First-principles data

Q: What does r2SCAN+rVV10 give for a free-standing (010) film of 2 cation layers cut from polar orthorhombic (Pca21) Hf0.5Zr0.5O2 (polar axis c, Hf and Zr in alternate planes, bare) (remark: not checked against measurements; it may have no barrier to the lower form; only metastable; the k-mesh can miss a band edge)?
A: The electron affinity E_vac − E_C (avg. of both sides) is 3.23 eV.